ωB97M-V with measured sublimation enthalpies gives the reaction Ir(CH2CHCH2)(CO)3(g) + 19/4 O2(g) → Ir(s) + 6 CO2(g) + 2 H2(g) + 1/2 H2O(g) (remark: this method missed its lab check) a reaction enthalpy at 298 K of -21.44 eV.
ωB97M(2) with measured sublimation enthalpies and rev-vdW-DF2's formation energy of the solid predicts that MoF6(g) + (21/2) SiH2Cl2(g) ⟶ MoSi2(s) + (3/2) SiF4(g) + 7 SiHCl3(g) + 7 H2(g) (remark: the same calculation in ωB97M-V missed its lab check) has a reaction enthalpy at 298 K of -10.29 eV.
ωB97M(2) with measured sublimation enthalpies and rev-vdW-DF2's formation energy of the solid predicts that the reaction 5 Ti(CH3)2Cp2(g) + 12 SiHCl3(g) → Ti5Si3(s) + 9 SiCl4(g) + 10 CpH(g) + 5 C2H4(g) + 6 H2(g) (remark: the same calculation in ωB97M-V missed its lab check) has a reaction enthalpy at 298 K of 7.72 eV.
CCSD(T) with measured sublimation enthalpies and rev-vdW-DF2's formation energy of the solid predicts that the reaction 2 Ni(CH2CHCH2)Cp(g) + 6 Al(CH3)2Cl(g) → Ni2Al3(s) + 3 Al(CH3)Cl2(g) + 7 C2H2(g) + 11 CH3(g) has a reaction enthalpy at 298 K of 28.10 eV.
ωB97M-V with measured sublimation enthalpies gives the reaction Co(tmeda)Cl2(g) → Co(s) + CH3N(CH3)CHCHN(CH3)CH3(g) + Cl2(g) + H2(g) (tmeda: tetramethylethylenediamine) (remark: this method missed its lab check) a reaction enthalpy at 298 K of 4.30 eV.
CCSD(T) with measured sublimation enthalpies gives the reaction Rh(Me-amd)(CO)2(g) + 2 H2O(g) → Rh(s) + CH3NC(CH3)NCH2(g) + 2 CO2(g) + 5/2 H2(g) (Me-amd: N,N'-dimethylacetamidinate) a reaction enthalpy at 298 K of 0.83 eV.
ωB97M-V with measured sublimation enthalpies predicts that the reaction NiCp(NO)(g) + 11/2 O2(g) → Ni(s) + 5 CO2(g) + 3/2 H2(g) + NO(g) + H2O(g) (remark: this method missed its lab check) has a reaction enthalpy at 298 K of -24.25 eV.
ωB97M(2) with measured sublimation enthalpies gives the reaction Cu(hfac)(vtms)(g) + 18/5 H2O(g) → Cu(s) + vtms(g) + 14/5 CO2(g) + 11/10 C2H2(g) + 6 HF(g) (hfac: hexafluoroacetylacetonate, vtms: vinyltrimethylsilane, SiC5H12) (remark: the same calculation in ωB97M-V missed its lab check) a reaction enthalpy at 298 K of 0.34 eV.